DFT results

monoclinic LiSc<sub>2</sub>NbO<sub>6</sub> (lithium scandium niobium oxide) (space group P2<sub>1</sub>/c)
functional: GGA-PBEsol
mean atomic volume: 10.9 Å³/atom

Hg2Cd3Te5 (space group R3m), +1% biaxial strain in the (11-20) plane
functional: BLYP+D3(BJ)
energy relative to the unstrained structure: 1.004 meV per atom
mean in-plane stress (negative in compression): 0.536 GPa

trigonal Ba<sub>3</sub>As<sub>2</sub>S<sub>8</sub> (space group P-3m1), -0.75% biaxial strain in the (0001) plane
functional: DD-r2SCANH
lowest photon energy hν with α ≥ 10 μm⁻¹: 4.311 eV
reflectance at 589 nm: 15.53 %
index of refraction n for 589 nm light: 2.301
589 nm extinction coefficient: 0.000
index of refraction n for 193 nm light: 2.905
193 nm extinction coefficient: 1.013

tetragonal Sc-Ti-Pd compound Sc<sub>3</sub>TiPd<sub>4</sub> (space group I4/mmm), +1% biaxial strain in the (001) plane
functional: r2SCAN meta-GGA
mean atomic volume: 17.6 Å³/atom